{"compound": "ScAlGaN3", "space_group": "P3m1", "method": "HSE06", "calculated energy band gap [eV]": 2.54}
{"compound": "TiOCl (titanium(III) oxide chloride)", "system": "nanosheet", "method": "PBEsol", "electronic density of states near the Fermi level (within about 0.2 eV) [states/eV per atom]": 0.467}